{"formula": "Rb2CdGeTe4", "sg": "#121", "xc": "GW (G₀W₀@PBEsol)", "calculated min. direct gap [eV]": 1.938}
{"formula": "CsClF2", "sg": "#194", "xc": "r²SCAN", "volume [Å³/atom]": 29.5}
{"formula": "HgI", "sg": "#139", "case": "at 0.5 GPa", "lab value": "HgI (tetragonal, I4/mmm) at ambient pressure: density = 7.7 g/cm³ (X-ray density); HgI (HgCl type, I4/mmm) at ambient pressure: a = 4.93, c = 11.63 Å", "xc": "HSE06+D3", "lattice parameter a [angstrom]": 4.942, "length of lattice vector c [angstrom]": 11.69, "density [g/cm^3]": 7.621, "average distance from each atom to its closest neighbor [angstrom]": 2.683, "minimum first-shell distance around Hg [angstrom]": 2.623, "longest Hg bond length in the first coordination shell [angstrom]": 2.743}
{"formula": "CsBiTe2", "sg": "#160", "xc": "RPA@r²SCAN", "remark": "doubtful: it includes the strain energy of another functional's geometry", "formation energy [eV atom⁻¹]": -0.70}